TmNiSb (F-43m), vacancy: Ni by two-component LDA → probability of finding the positron within 2 Å of the vacant nickel site 29 %
monoclinic AsBi<sub>3</sub>La<sub>12</sub>O<sub>28</sub> (C2/m) by r2SCANh → formation energy from the elements -3.0 eV/atom
monoclinic Bi<sub>4</sub>Ge<sub>5</sub>O<sub>18</sub>Rh (Pm) by DFT (r2SCAN) → average volume per atom 15 A^3/atom
monoclinic La<sub>2</sub>O<sub>4</sub> (C2/m) by hybrid DFT (HSE06) → computed minimum direct energy gap 5.44 eV
orthorhombic Ge<sub>4</sub>Ta<sub>3</sub>Zr<sub>2</sub> (Pnma), (011)-oriented surface by DFT (r2SCAN) → surface energy σ 1.9 J/m2
double perovskite Ba2MgWO6 (Fm-3m) by DFT-PBEsol → shear modulus 81 GPa, E-modulus 203 GPa
delafossite CuLaO<sub>2</sub> by DFT (r2SCAN) → incompressibility 108 GPa [experiment: bulk modulus 154 GPa (delafossite, rhombohedral, powder, high-pressure XRD)]
monoclinic Rb<sub>2</sub>S<sub>3</sub>Si (C2/m) by r2SCAN+rVV10 → incompressibility 21 GPa
triclinic Cr<sub>2</sub>Cu<sub>5</sub>O<sub>10</sub> (P-1) by r2SCAN+U → ρ 4.80 g/cm3, formation energy with respect to competing phases 71 meV per atom
Sc7As2Te2 (Imm2) by r2SCAN+rVV10 → incompressibility 82 GPa
hexagonal Cd<sub>5</sub>Mg (P-62m) by DFT (r2SCAN) → ρ 7.59 g/cm3, formation energy with respect to competing phases 7 meV per atom, cohesion energy 1.21 eV/atom, electronic density of states at the Fermi level N(E<sub>F</sub>) 0.25 per eV per atom
monoclinic CeHfO<sub>4</sub> (C2/c), (010)-oriented surface by DFT (r2SCAN) (remark: on (010), O next to Ce, H to Hf and O) → energy barrier for H<sub>2</sub>O dissociation from the molecularly adsorbed state with the chosen functional 0.39 eV, transition-state energy for H<sub>2</sub>O dissociation with the trial's functional -0.60 eV
orthorhombic B<sub>2</sub>CaGe<sub>2</sub>O<sub>8</sub> (Pnma) by hybrid DFT (HSE06) → computed minimum direct energy gap 6.06 eV, computed band-gap energy (incl. SOC) 6.06 eV
Sc3Cu4Ge4 (Immm) by r2SCAN+rVV10 → formation energy from the elements -0.6 eV/atom
monoclinic FeGa<sub>2</sub>O<sub>12</sub>P<sub>3</sub> (C2), (111)-oriented surface by r2SCAN+U → surface energy σ 1.0 J/m2
orthorhombic BiGdSe<sub>3</sub> (Pnma) by hybrid DFT (HSE06) → computed energy gap 1.9 eV
tetragonal AgBSe<sub>2</sub> (I-42d), start: r²SCAN by G0W0@r2SCAN → lowest direct r2SCAN+G0W0 bandgap 2.81 eV, energy of the minimum direct gap above E<sub>g</sub> in r²SCAN-based G₀W₀ 0.00 eV
FeCo3Al2 (P-3m1), (10-13) surface by DFT (r2SCAN) → surface energy σ 2.5 J/m2
trigonal Li<sub>4</sub>SiZn (P-3m1) by DFT (r2SCAN) → net magnetization 0.0 μB per atom
cubic Nb<sub>2</sub>PdSn (Fm-3m) by DFT (r2SCAN) → average volume per atom 18 A^3/atom
cubic AgLi<sub>3</sub> (Fm-3m) by DFT (r2SCAN) → shear modulus 6 GPa, E-modulus 18 GPa
triclinic AlAu<sub>3</sub>N<sub>20</sub>O<sub>56</sub> (P-1) by HSE06+D3 → computed band-gap energy (incl. SOC) 3.35 eV, ρ 2.86 g/cm3, formation energy with respect to competing phases 2 meV per atom
monoclinic CKO<sub>3</sub>Tl (C2/c) by hybrid DFT (HSE06) → computed minimum direct energy gap 4.65 eV
Ca2CuGa (P21/m) by DFT-PBEsol → ρ 3.63 g/cm3, formation energy with respect to competing phases 37 meV per atom, electronic density of states at the Fermi level N(E<sub>F</sub>) 0.63 per eV per atom
monoclinic Mg<sub>2</sub>O<sub>9</sub>V<sub>3</sub> (Cc) by r2SCAN+U → formation energy from the elements -2.5 eV/atom
tetragonal As<sub>3</sub>GeZr<sub>2</sub> (P-4m2) by DFT (r2SCAN) → incompressibility 115 GPa
rhombohedral Br<sub>8</sub>Mg<sub>3</sub>Na<sub>2</sub> (R-3m), (01-15)-oriented surface by DFT (r2SCAN) → surface energy σ 0.2 J/m2
orthorhombic Fe<sub>3</sub>MnO<sub>5</sub> (Cmcm), (012)-oriented surface by r2SCAN+U+rVV10 → surface energy σ 1.3 J/m2
trigonal MnO<sub>9</sub>Sr<sub>3</sub>Ti<sub>2</sub> (P-3m1) by DFT (r2SCAN) → particle elongation (Gibbs–Wulff construction) 1, flatness of the equilibrium crystal shape 1.01, surface area fraction of the dominant form on the equilibrium crystal shape 29 %, area-averaged γ of the equilibrium crystal shape (ECS) 1.28 J/m2, formation energy E<sub>f</sub> of 5 nm NPs -3.070 eV/atom, degree of sphericity of the equilibrium crystal habit 0.96
tetragonal AlGaSrTe<sub>4</sub> (P4/nbm) by G0W0@r2SCAN (with r2SCAN's spin-orbit coupling added) → computed minimum direct band gap (G0W0+SOC) 1.81 eV, computed energy of the minimum direct gap above E<sub>g</sub> in G₀W₀ with SO coupling 0.00 eV
triclinic B<sub>2</sub>MgMnO<sub>5</sub> (P-1) by hybrid DFT (HSE06) → net magnetization 0.0 μB per atom
rhombohedral F<sub>8</sub>Tl<sub>2</sub>Zn<sub>3</sub> (R-3m) by hybrid DFT (HSE06) → computed minimum direct energy gap 5.22 eV